Crystal  Space group  System  Theory  Remark  Result  experiment
m-ZrO2  -  nearest-neighbor Nb(Zr)–Cl(O) pair, ground-state configuration in each charge state  DD-r²SCAN  not checked against measurements  (+1/0) thermodynamic transition level above the valence band edge 4.28 eV; d(E_T − E_V)/dp, +1/0 level 17 meV/GPa; pressure coefficient of the energy separation from the (+1/0) level up to the CBM -15 meV/GPa  -
3C-SiC  -  nearest-neighbor Al(Si)–Al(Si) pair, ground-state configuration in each charge state  DD-r²SCAN  not checked against measurements  (0/-1) thermodynamic transition level above the valence band edge 0.27 eV; d(E_T − E_V)/dp, 0/-1 level 1 meV/GPa; pressure coefficient of the energy separation from the (0/-1) level up to the CBM -3 meV/GPa  -
extra Sn atom in porous organosilicate glass (SiCOH) with two methyl groups to three Si  -  ensemble mean over amorphous models, lowest-energy site in each  HSE06 on r²SCAN geometries  not checked against measurements; the glass is a bond-switching model  (+2/+1) thermodynamic transition level above the valence band edge 2.26 eV; (+1/0) thermodynamic transition level above the valence band edge 3.65 eV  -
zircon-type HfSiO4  -  nearest-neighbor Va(O)–Ti(Hf) pair, ground-state configuration in each charge state  r2SCAN  not checked against measurements  (+1/0) thermodynamic transition level above the valence band edge 2.41 eV; d(E_T − E_V)/dp, +1/0 level -54 meV/GPa; pressure coefficient of the energy separation from the (+1/0) level up to the CBM 79 meV/GPa  -
substitutional Ni–Se vacancy complex, with Ni at the W site, in freestanding monolayer 2H-WSe2  -  -  HSE06  such values missed their lab check  (-1/-2) thermodynamic transition level above the valence band edge 2.24 eV; (-1/-2) thermodynamic transition level below the conduction band edge -0.17 eV; vacuum-referenced (-1/-2) charge transition level -3.23 eV  -
zinc-blende CdTe  -  point defect B(i)  r²SCAN+rVV10 with HSE06 band edges  a lower state may be missing; spin-orbit coupling matters here, and is left out  (+3/+1) thermodynamic transition level above the valence band edge 0.35 eV; (+3/+1) thermodynamic transition level below the conduction band edge 1.22 eV  -
ordered AlSb0.75As0.25  P-43m  point defect Ir(Al), ordered alloy  r²SCAN+rVV10 with HSE06 band edges  spin-orbit coupling matters here, and is left out; less sure for a partly filled d or f shell; a lower state may be missing  (+1/0) thermodynamic transition level above the valence band edge 0.53 eV; (+1/0) thermodynamic transition level below the conduction band edge 0.90 eV; (0/-1) thermodynamic transition level above the valence band edge 1.16 eV; (0/-1) thermodynamic transition level below the conduction band edge 0.26 eV  -
hafnium oxide (HfO2)  Pca21  nearest-neighbor Ta(Hf)–Si(Hf) pair, ground-state configuration in each charge state  HSE06  its two charges lie on unlike sites or axes; not checked against measurements  (+1/-1) thermodynamic transition level above the valence band edge 4.83 eV; d(E_T − E_V)/dp, +1/-1 level 16 meV/GPa; pressure coefficient of the energy separation from the (+1/-1) level up to the CBM -7 meV/GPa  -
a-SiOC with 9% C and no H, with a single Mg interstitial  -  ensemble mean over amorphous models, lowest-energy site in each  r²SCAN+rVV10 on r²SCAN geometries  not checked against measurements; the glass is a bond-switching model; a charge between them is left out, as it didn't stay on the guest  (+2/0) thermodynamic transition level above the valence band edge 2.41 eV  -
corundum (Al2O3)  -  point defect Pt(Al), overall spin moment 1 μB when the defect charge is -2, 0 μB when it is -3  HISS  one charge is never the lowest (negative U); this method missed its lab check  (-2/-3) thermodynamic transition level above the valence band edge 7.00 eV; (-2/-3) thermodynamic transition level below the conduction band edge 2.45 eV  -
ordered Hf0.5Zr0.5O2  Cmmm  point defect Ag(Zr)  DD-RSH-CAM  less sure for a partly filled d or f shell; a charge may not be stable  (+1/0) thermodynamic transition level above the valence band edge 1.19 eV; (+1/0) thermodynamic transition level below the conduction band edge 5.33 eV; (0/-1) thermodynamic transition level above the valence band edge 1.27 eV; (0/-1) thermodynamic transition level below the conduction band edge 5.25 eV  -
hexagonal La2O3  P-3m1  nearest-neighbor N(O)–Hf(La) pair, ground-state configuration in each charge state  r2SCAN  its two charges lie on unlike sites or axes; not checked against measurements  (0/-1) thermodynamic transition level above the valence band edge 4.14 eV; d(E_T − E_V)/dp, 0/-1 level 1 meV/GPa; pressure coefficient of the energy separation from the (0/-1) level up to the CBM 1 meV/GPa  -
cassiterite (SnO2)  -  point defect Mn(Sn), overall spin moment 3 μB when the defect charge is 0, 4 μB when it is -1  HSE06  -  (0/-1) thermodynamic transition level above the valence band edge 2.37 eV; (0/-1) thermodynamic transition level below the conduction band edge 0.50 eV  -
InGaZnO4  P2/m  Hf on In's site next to a vacancy of Ga, with its cations ordered, on the In site with 6 O neighbours at a mean 2.19 Å, net spin 1 μB at charge +1 and 2 μB at charge 0, in a metastable form at charge +1  r2SCAN  may be a broken-symmetry spin state; one charge is never the lowest (negative U); one charge would lose its carrier to a band; this method missed its lab check  (+1/0) thermodynamic transition level above the valence band edge -0.13 eV; (+1/0) thermodynamic transition level below the conduction band edge 1.92 eV  -
α-quartz SiO2  P3221  nearest-neighbor H(i)–Va(O) pair, overall spin moment 0 μB when the defect charge is +1, 1 μB when it is 0  HISS  one charge is never the lowest (negative U); this method missed its lab check  (+1/0) thermodynamic transition level above the valence band edge 5.98 eV; (+1/0) thermodynamic transition level below the conduction band edge 2.99 eV  -
Pb_Mo defect in a free-standing 2H-MoS2 monolayer  -  -  r²SCAN+rVV10  such values missed their lab check  (-1/-2) thermodynamic transition level above the valence band edge 1.88 eV; (-1/-2) thermodynamic transition level below the conduction band edge -0.11 eV; vacuum-referenced (-1/-2) charge transition level -4.28 eV  -
ordered Ga0.25Al0.75P  P-43m  point defect H(P), ordered alloy  DD-RSH-CAM  a charge may not be stable  (0/-1) thermodynamic transition level above the valence band edge 2.25 eV; (0/-1) thermodynamic transition level below the conduction band edge 0.20 eV; (-1/-2) thermodynamic transition level above the valence band edge 2.29 eV; (-1/-2) thermodynamic transition level below the conduction band edge 0.16 eV  -
PbZrO3  Pbam  Co on Pb's site, on the 4g site with 4 O neighbours at a mean 2.50 Å  r²SCAN with HSE06 band edges  less sure for a partly filled d or f shell; the host's gap is unsure; this method missed its lab check  (+3/+1) thermodynamic transition level above the valence band edge 0.53 eV; (+3/+1) thermodynamic transition level below the conduction band edge 3.33 eV; (+1/0) thermodynamic transition level above the valence band edge 1.60 eV; (+1/0) thermodynamic transition level below the conduction band edge 2.26 eV; (0/-1) thermodynamic transition level above the valence band edge 2.37 eV; (0/-1) thermodynamic transition level below the conduction band edge 1.48 eV  -
diamond cubic Si  -  point defect Ir(Si), overall spin moment 0 μB when the defect charge is +1, 1 μB when it is 0  HSE06  -  (+1/0) thermodynamic transition level above the valence band edge 0.60 eV; (+1/0) thermodynamic transition level below the conduction band edge 0.54 eV  Si (Fd-3m): defect level below the conduction band = 0.62 eV (for Ir, donor, substitutional, DLTS)
ordered Sc0.125Al0.875N  Cm  point defect Re(Al), atomically ordered alloy, substitution at the 2a Wyckoff site, 4 neighbouring N atoms, average site–N distance 1.91 Å  r²SCAN with HSE06 band edges  spin-orbit coupling matters here, and is left out; less sure for a partly filled d or f shell; a charge may not be stable; an unsure finite-size correction; the carriers may be the host's own; the host's gap may be too narrow  (+4/+3) thermodynamic transition level above the valence band edge 0.29 eV; (+4/+3) thermodynamic transition level below the conduction band edge 5.05 eV  -
Bi3SbTe6  R-3m  interstitial C, an ordered alloy  G0W0@r²SCAN + r²SCAN+rVV10 relaxation energies  a lower state may be missing; spin-orbit coupling matters here, and is left out; a charge may not be stable; not converged with the cell's size; not checked against measurements  (+4/+1) thermodynamic transition level above the valence band edge 0.16 eV  -
w-AlN  -  point defect As(N), overall spin moment 2 μB when the defect charge is +2, 1 μB when it is +1  HSE06  the spin is unsure  (+2/+1) thermodynamic transition level above the valence band edge 0.62 eV; (+2/+1) thermodynamic transition level below the conduction band edge 4.98 eV  -
sphalerite ZnSe  -  nearest-neighbor N(Se)–Li(Zn) pair, ground-state configuration in each charge state  DD-r²SCAN  the pair may not be bound; not checked against measurements  (-1/-2) thermodynamic transition level above the valence band edge 1.23 eV; d(E_T − E_V)/dp, -1/-2 level -30 meV/GPa; pressure coefficient of the energy separation from the (-1/-2) level up to the CBM 100 meV/GPa  -
diamond-cubic Ge  Fd-3m  S on Ge's site next to Sn on Ge's site, in its lowest form at each charge  r2SCAN  -  (+1/0) thermodynamic transition level above the valence band edge 0.38 eV; d(E_T − E_V)/dp, +1/0 level -19 meV/GPa; pressure coefficient of the energy separation from the (+1/0) level up to the CBM 66 meV/GPa  -
zinc-blende InP  F-43m  Sn on In's site next to a vacancy of P, in its lowest form at each charge  HSE06  -  (+2/0) thermodynamic transition level above the valence band edge 0.79 eV; d(E_T − E_V)/dp, +2/0 level -65 meV/GPa; pressure coefficient of the energy separation from the (+2/0) level up to the CBM 154 meV/GPa  -
ordered Ga0.75Al0.25P  P-43m  point defect Ti(i), ordered alloy  r²SCAN with HSE06 band edges  a lower state may be missing; less sure for a partly filled d or f shell; a charge may not be stable; an unsure finite-size correction  (+4/+3) thermodynamic transition level above the valence band edge 0.00 eV; (+4/+3) thermodynamic transition level below the conduction band edge 2.29 eV; (+3/+2) thermodynamic transition level above the valence band edge 0.22 eV; (+3/+2) thermodynamic transition level below the conduction band edge 2.06 eV  -
wurtzite BeO  P63mc  Er on Be's site  G0W0@r²SCAN + r²SCAN relaxation energies  a charge may not be stable; the host's gap may be too narrow; not converged with the cell's size; not checked against measurements; 4f levels left out  (-1/-2) thermodynamic transition level above the valence band edge 9.59 eV  -
single Al atom adsorbed on free-standing puckered GeSe monolayer  -  -  r²SCAN+rVV10  the same atoms are lower as another defect; such values missed their lab check  (+1/0) thermodynamic transition level above the valence band edge 0.88 eV; (+1/0) thermodynamic transition level below the conduction band edge 0.73 eV; vacuum-referenced (+1/0) charge transition level -4.11 eV; (0/-1) thermodynamic transition level above the valence band edge 1.05 eV; (0/-1) thermodynamic transition level below the conduction band edge 0.55 eV; vacuum-referenced (0/-1) charge transition level -3.93 eV  -
hexagonal GeO2  -  nearest-neighbor P(Ge)–N(O) pair, ground-state configuration in each charge state  r2SCAN  the pair may not be bound; not checked against measurements  (+1/0) thermodynamic transition level above the valence band edge 1.19 eV; d(E_T − E_V)/dp, +1/0 level 7 meV/GPa; pressure coefficient of the energy separation from the (+1/0) level up to the CBM 34 meV/GPa  -
amorphous indium gallium oxide (In:Ga = 1:1 in atomic ratio) with interstitial oxygen  -  site whose q = 0 optimized structure is a peroxide, cation distances 1.94 Å (Ga) and 2.27 Å (In) for one O, 1.89 and 2.07 Å (both Ga) for the other  HSE06  a learned potential made the glass; not checked against measurements, and a related check on crystals missed; one site in one model  (0/-2) thermodynamic transition level above the valence band edge 2.01 eV  -
zinc-blende GaAs  F-43m  nearest-neighbor Va(As)–Sn(Ga) pair, overall spin moment 0 μB when the defect charge is +2, 1 μB when it is +1  DD-r²SCAN  one charge is never the lowest (negative U)  (+2/+1) thermodynamic transition level above the valence band edge 0.67 eV; (+2/+1) thermodynamic transition level below the conduction band edge 0.68 eV  -
ordered Mg0.5Zn0.5Se  P-4m2  point defect Ta(Mg), ordered alloy  r²SCAN+rVV10 with HSE06 band edges  spin-orbit coupling matters here, and is left out; less sure for a partly filled d or f shell; the host's gap may be too narrow  (+2/+1) thermodynamic transition level above the valence band edge 1.30 eV; (+2/+1) thermodynamic transition level below the conduction band edge 1.65 eV  -